When BiRuMnP3 in Pm is calculated with MACE-MPA-0 (machine-learned potential), the shear modulus (Hill average) is 49.07 GPa, the Young's modulus (Hill average) is 123.8 GPa, the highest zone-centre vibration of the computed cell is 351.5 cm⁻¹, the energy of mixing from MnRuP4 and MnRuBi4 in the P2/m structure is 146.9 meV/atom, the Poisson's ratio (Hill average) is 0.261 and the longitudinal speed of sound in a polycrystal is 4.447 km/s.
We ran r²SCAN on IrSrBN (100) in P4/nmm (13.1 Å film) and found that its density of states within about 0.2 eV of the Fermi level is 0.425 states/eV per atom.
When NiPdGeSi in Pmn21 is calculated with PET-OMat-S (machine-learned potential), the lowest optical phonon at the zone centre (negative if imaginary) is 94.20 cm⁻¹.
When Zr2TiHfS8 in C2 is calculated with HSE06+D3, the onset of strong absorption (10 per μm) is 2.262 eV, the reflectance at 589 nm is 31.75 %, the refractive index at 589 nm is 3.578, the extinction coefficient at 589 nm is 0.116, the refractive index at 193 nm is 2.494 and the extinction coefficient at 193 nm is 1.527.
When a neutral vacancy on the C sublattice (site 4 of 4) in GeSi3C3Sn in C2 (32-atom cell, from the pure elements) is calculated with DFT-LDA (remark: doubtful: it includes the strain energy of another functional's geometry), the formation energy is 2.13 eV.
When a neutral vacancy on the O sublattice (site 3 of 3) in Gd2Si2O7 in C2/m (33-atom cell) is calculated with TASK, the net spin moment of the cell is 42 μB and the largest spin moment on one atom is 6.751 μB.
When substitutional N on the Se site in B1 ScSe (1 in 16) is calculated with r²SCAN, the density of states within about 0.4 eV of the Fermi level is 0.593 states/eV per atom.
We ran HSE12 on ZnY5Mg4 (101) in P4/mmm (10.8 Å film) and found that its theoretical band gap is 0.00 eV.
We ran HSE on the (001) surface of MgLa2 in Cmcm (11.4 Å film) and found that its theoretical band gap is 0.00 eV.
When PuSrO4 (11-20) in R-3m (5.8 Å film) is calculated with GGA-PBEsol (remark: doubtful), the density of states within about 0.2 eV of the Fermi level is 0.641 states/eV per atom and the spin polarisation near the Fermi level is 100 %.
We ran GGA-PBEsol on a neutral Ga antisite on the In site (site 1 of 3) in Ga2In5As7 in I-4m2 (28-atom cell, from the pure elements) and found that its formation energy is -0.19 eV.
When Zr5Sc4 (110) in I4/mmm (6.7 Å film) is calculated with HSE, the theoretical band gap is 0.00 eV.